C13H10N4O5 [C2], at a pressure of 2 GPa / HISS / mean electron mass 2.42 m_e
Hg4Pd3 [Immm] / PBEsol / density 14.99 g/cm³ / mean distance to the nearest neighbour 2.834 Å / lattice constant a 3.038 Å / lattice constant b 3.669 Å / lattice constant c 22.30 Å / mean distance from the Hg site to its 12 nearest neighbours 2.963 Å
TiSnPtS6 [P-31c] / LDA / calculated band gap 0.43 eV
O7Sc2Ti2 [Fd-3m], at a pressure of 16 GPa / rigid-ion Morse (force field) / volume 10.3 Å³/atom